DFT results

LiSbTe2 [P4mm]
functional: DFT-PBEsol
remark: doubtful: the cell is unstable against strain in DFT
elastic tensor component C11: 76.93 GPa
elastic tensor component C12: 35.42 GPa
elastic tensor component C13: 13.65 GPa
elastic tensor component C33: 44.42 GPa
elastic tensor component C44: -37.84 GPa

Zn7Sb [#187]
functional: MACE-MPA-0 (machine-learned potential)
elastic tensor component C11: 62.44 GPa
elastic tensor component C12: 53.44 GPa
elastic tensor component C13: 48.92 GPa
elastic tensor component C33: 99.95 GPa
elastic tensor component C44: 0.27 GPa

ZrIr2In [Fm-3m]
functional: DFT-PBEsol
remark: doubtful: the cell is unstable against strain in DFT
elastic tensor component C11: 99.86 GPa
elastic tensor component C12: 268.0 GPa
elastic tensor component C44: 97.85 GPa

Ga4AlNAs4 [#160]
functional: MACE-MPA-0 (machine-learned potential)
elastic tensor component C11: 78.55 GPa
elastic tensor component C12: 81.65 GPa
elastic tensor component C13: 42.18 GPa
elastic tensor component C33: 139.4 GPa
elastic tensor component C44: 25.28 GPa

AuInPd [#166]
functional: MACE-MPA-0 (machine-learned potential)
remark: doubtful: the cell is unstable against strain in DFT
elastic tensor component C11: 78.03 GPa
elastic tensor component C12: 129.1 GPa
elastic tensor component C13: 71.12 GPa
elastic tensor component C33: 126.8 GPa
elastic tensor component C44: -16.08 GPa

K2BaS2 [#139]
functional: DFT-PBEsol
remark: doubtful: the cell is unstable against strain in DFT
elastic tensor component C11: 58.38 GPa
elastic tensor component C12: 11.96 GPa
elastic tensor component C13: 11.41 GPa
elastic tensor component C33: 81.61 GPa
elastic tensor component C44: -15.44 GPa

La2Rh [#225]
functional: PET-OMat-S (machine-learned potential)
elastic tensor component C11: 100.8 GPa
elastic tensor component C12: 33.95 GPa
elastic tensor component C44: -6.76 GPa

LiN3 [#166]
functional: DFT-PBEsol
remark: doubtful: the cell is unstable against strain in DFT
elastic tensor component C11: 56.81 GPa
elastic tensor component C12: 19.19 GPa
elastic tensor component C13: 17.27 GPa
elastic tensor component C33: 163.7 GPa
elastic tensor component C44: -15.27 GPa

Li2AuCu3 [P4/mmm]
functional: DFT-HSE06
remark: doubtful: the cell is unstable against strain in DFT
elastic tensor component C11: 40.69 GPa
elastic tensor component C12: 79.09 GPa
elastic tensor component C13: 54.42 GPa
elastic tensor component C33: 109.8 GPa
elastic tensor component C44: 28.26 GPa

In4NPAs2 [#115]
functional: GFN1-xTB (tight binding)
elastic tensor component C11: 92.96 GPa
elastic tensor component C12: 43.38 GPa
elastic tensor component C13: 49.26 GPa
elastic tensor component C33: 73.15 GPa
elastic tensor component C44: -8.49 GPa

MgMoO4 [#141]
functional: PET-OMat-S (machine-learned potential)
elastic tensor component C11: 75.31 GPa
elastic tensor component C12: 172.9 GPa
elastic tensor component C13: 66.77 GPa
elastic tensor component C33: 87.50 GPa
elastic tensor component C44: -5.04 GPa

Mg2ScPt3 [#123]
functional: MACE-MPA-0 (machine-learned potential)
elastic tensor component C11: 122.9 GPa
elastic tensor component C12: 124.4 GPa
elastic tensor component C13: 102.5 GPa
elastic tensor component C33: 178.0 GPa
elastic tensor component C44: 61.27 GPa

TaNb2HfC4 [#156]
functional: DFT-PBEsol
remark: doubtful: the cell is unstable against strain in DFT
elastic tensor component C11: 276.3 GPa
elastic tensor component C12: 296.4 GPa
elastic tensor component C13: 92.79 GPa
elastic tensor component C33: 277.6 GPa
elastic tensor component C44: 75.68 GPa

Sr2LaFeO6 [#225]
functional: DFT-PBEsol
remark: not the ground state
elastic tensor component C11: 266.8 GPa
elastic tensor component C12: 75.74 GPa
elastic tensor component C44: -29.23 GPa
largest on-site spin moment: 2.341 Bohr magnetons

CdZnAlIn3O8 [#160]
functional: DFT-PBEsol
remark: doubtful: the cell is unstable against strain in DFT
elastic tensor component C11: 195.3 GPa
elastic tensor component C12: 170.3 GPa
elastic tensor component C13: 110.1 GPa
elastic tensor component C33: 194.0 GPa
elastic tensor component C44: -4.37 GPa

InZn2 [R-3m]
functional: MACE-MPA-0 (machine-learned potential)
remark: doubtful: the cell is unstable against strain in DFT
elastic tensor component C11: 39.53 GPa
elastic tensor component C12: 39.26 GPa
elastic tensor component C13: 38.69 GPa
elastic tensor component C33: 52.78 GPa
elastic tensor component C44: 15.56 GPa

TiNbMoSi5 [#123]
functional: DFT-PBEsol
remark: doubtful: the cell is unstable against strain in DFT
elastic tensor component C11: 124.7 GPa
elastic tensor component C12: 186.7 GPa
elastic tensor component C13: 131.4 GPa
elastic tensor component C33: 217.5 GPa
elastic tensor component C44: 37.78 GPa

NaBrCl2 [R-3m]
functional: vdW-DF-cx
remark: doubtful: the cell is unstable against strain in DFT
elastic tensor component C11: 12.44 GPa
elastic tensor component C12: 25.66 GPa
elastic tensor component C13: 13.76 GPa
elastic tensor component C33: 24.93 GPa
elastic tensor component C44: 9.35 GPa

Mg2AuCu [#225]
functional: EAM (force field)
elastic tensor component C11: 81.63 GPa
elastic tensor component C12: 87.25 GPa
elastic tensor component C44: 51.42 GPa

Pb2GeTe2F2 [#115]
functional: PBEsol+SOC
remark: doubtful: the cell is unstable against strain in DFT
elastic tensor component C11: 65.19 GPa
elastic tensor component C12: 37.58 GPa
elastic tensor component C13: 39.52 GPa
elastic tensor component C33: 61.42 GPa
elastic tensor component C44: -104.1 GPa

Ir4N [Pm-3m]
functional: SevenNet-l3i5 (machine-learned potential)
elastic tensor component C11: 413.9 GPa
elastic tensor component C12: 288.3 GPa
elastic tensor component C44: -26.21 GPa

CoNi2Ge3 [#123]
functional: PET-OMat-S (machine-learned potential)
elastic tensor component C11: 151.2 GPa
elastic tensor component C12: 114.9 GPa
elastic tensor component C13: 113.4 GPa
elastic tensor component C33: 134.1 GPa
elastic tensor component C44: -16.67 GPa

RbCl2F [P4/mmm]
functional: DFT-PBEsol
elastic tensor component C11: 28.76 GPa
elastic tensor component C12: 11.85 GPa
elastic tensor component C13: 5.90 GPa
elastic tensor component C33: 90.05 GPa
elastic tensor component C44: -0.11 GPa

Zr7Mo [#123]
functional: PET-OMat-S (machine-learned potential)
elastic tensor component C11: 106.9 GPa
elastic tensor component C12: 76.37 GPa
elastic tensor component C13: 80.95 GPa
elastic tensor component C33: 92.98 GPa
elastic tensor component C44: -2.20 GPa

Ti3N2 [#160]
functional: DFT-PBEsol
remark: doubtful: the cell is unstable against strain in DFT
elastic tensor component C11: 381.1 GPa
elastic tensor component C12: 117.4 GPa
elastic tensor component C13: 117.8 GPa
elastic tensor component C33: 405.9 GPa
elastic tensor component C44: -124.0 GPa

CuSnBi [F-43m]
functional: PET-OMAD-S (machine-learned potential)
elastic tensor component C11: 104.5 GPa
elastic tensor component C12: 50.47 GPa
elastic tensor component C44: -0.84 GPa

RbIF2 [#194]
functional: PET-MAD-S 1.6 (machine-learned potential)
elastic tensor component C11: 27.77 GPa
elastic tensor component C12: 11.13 GPa
elastic tensor component C13: 12.61 GPa
elastic tensor component C33: 24.97 GPa
elastic tensor component C44: -3.36 GPa

NaHSe [R-3m]
functional: MACE-MPA-0 (machine-learned potential)
elastic tensor component C11: 20.46 GPa
elastic tensor component C12: 27.20 GPa
elastic tensor component C13: 11.35 GPa
elastic tensor component C33: 27.71 GPa
elastic tensor component C44: 8.60 GPa

Fr4ClBr3 [Pm-3m]
functional: PET-MAD-S 1.6 (machine-learned potential)
elastic tensor component C11: 19.20 GPa
elastic tensor component C12: 6.19 GPa
elastic tensor component C44: -4.03 GPa

Mg2Cu3Sb [#164]
functional: PET-MAD-S 1.6 (machine-learned potential)
elastic tensor component C11: 128.6 GPa
elastic tensor component C12: 68.14 GPa
elastic tensor component C13: 50.13 GPa
elastic tensor component C33: 115.5 GPa
elastic tensor component C44: 13.05 GPa

Cs4OI2 [I4/mmm]
functional: PET-OMAD-S (machine-learned potential)
elastic tensor component C11: 22.54 GPa
elastic tensor component C12: 4.74 GPa
elastic tensor component C13: 5.37 GPa
elastic tensor component C33: 20.61 GPa
elastic tensor component C44: -1.48 GPa

TiWCu [#107]
functional: optB88-vdW
remark: doubtful: the cell is unstable against strain in DFT
elastic tensor component C11: 172.0 GPa
elastic tensor component C12: 237.9 GPa
elastic tensor component C13: 149.4 GPa
elastic tensor component C33: 227.3 GPa
elastic tensor component C44: 68.37 GPa